Calculated properties

## aqueous-phase Si–Si bond scission in the SiH2F-SiH3 cluster model of Si through acid hydrolysis by H3O⁺, 3 further explicit waters, etchant at 1 mol/L, an alternative to the lowest path found, direct path with no adduct
DLPNO-CCSD(T)/CBS//B3LYP-D4 plus ωB97M-V/SMD solvation results
remark: this method missed its lab check; probably too high, as the hydronium must stay beside the bond
Gibbs energy barrier at 25 °C (largest rise from the reactants or any minimum reached first): 171.3 kJ/mol

## rhodium aluminide (#221), germanium-on-aluminum substitution, rich limits set by the pure elements or spontaneous vacancies, ignoring other compounds
optB86b-vdW on r2SCAN geometries results
remark: not checked against measurements
solution energy (Rh-rich, Ge from bulk Ge): -0.24 eV
solution energy (Al-rich, Ge from bulk Ge): 1.50 eV

## bare Cu(111) surface, C atom (in C4O4W; bonded to O and W; one of 2 alike) of the adsorbed product of the step W(CO)5* → W(CO)4* + CO* (earlier: W(CO)6 dissociates at its bond to CO), coverage 1.14 per nm²
PBEsol ΔSCF on r2SCAN+rVV10 geometries results
remark: its lab check passed, but had no case like this; the product may have lower forms
core-level C 1s binding energy (from the Fermi level, calibrated to one measured line): 285.51 eV

## Al2O3-on-GaN heterostructure with (0001) substrate orientation, O atom (bonded to 3 Al at 1.82 to 1.88 Å; 4.3 Å from the defect's centre; 4.4 Å into the amorphous Al2O3 from the interface at the N face (000-1) of GaN) at interstitial H (charge +1; 2.6 Å into the amorphous Al2O3 from the interface at the Ga face (0001) of GaN) in a stack
HSE06 ΔSCF results
remark: atoms' shifts narrowly missed their lab check; one small model of the interface; the glass has partly ordered
core-level O 1s binding-energy shift (relative to the mean line inside the amorphous Al2O3 without the defect): 0.28 eV

## WF6 on OH/H-terminated AlN(10-10), one OH per top Al and one H per top N, coverage 1.08 per nm², intact
r2SCAN+rVV10 results
remark: partly dissociated, with a bond stretched by over 18%; the surface is metastable, as it has a lower form; at best metastable, as a reacted form is lower in r2SCAN+rVV10; a bond of the surface opens
deformation energy of the surface: 3.96 eV
deformation energy of the adsorbate: 3.92 eV
interaction energy of the deformed adsorbate and surface: -9.25 eV
nonlocal dispersion term of the adsorption energy: -0.43 eV

## α-cristobalite SiO2(101) slab bearing 4.9 single silanols (≡Si-OH) per square nanometer of surface, band of the symmetric Hf-O stretch of O bonded to two Hf (mixed with the symmetric Hf-O stretch of OH bonded to two Hf; one mode per cell) at the reacting site after the step Hf-O-H* + HfCl4 → Hf-O-HfCl3* + HCl (earlier: HfCl4 binds at O-H and loses Cl as HCl, then H2O replaces the grafted group's Cl with OH, releasing HCl (three times)), 1.6 nm² cell
r2SCAN+rVV10 results
remark: the product may have lower forms
mean length of the stretching bonds: 1.956 Å
Cartesian force constant between the bond's two atoms (along the bond): 17.5 eV/Å²

## Sb on Si's site near the interface of SiO2 on Si(001) (model 3), 1.2 Å into the amorphous SiO2 from interface 2, at a site bonded to 4 O
HISS results
remark: one site in one model; includes a wider rearrangement of the stack; not converged with the cell's size; the same calculation in HSE06 missed its lab check
transition level above valence band of Si (+1/0): 0.63 eV
transition level above valence band of Si (0/-1): 1.10 eV

## Mo(110) with 0.5 ML O in threefold hollows, (2×1), one impact of a neutral 50 eV Ar atom, incident at 75° from the normal, on a line that passes 1.77 Å from O 1.1 Å above the top and 0.94 Å from O 1.1 Å above the top, slab at 0 K, depths below the host's highest atom, negative above it
r2SCAN molecular dynamics results
remark: one trajectory, not a mean
kinetic energy of the slab (at 0.8 fs): 0.00 eV
kinetic energy of the slab (at 5 fs): 0.00 eV
kinetic energy of the slab (at 9.2 fs): 0.00 eV
kinetic energy of the slab (at 13.4 fs): 0.00 eV
kinetic energy of the slab (at 17.6 fs): 0.00 eV
kinetic energy of the slab (at 21.7 fs): 0.00 eV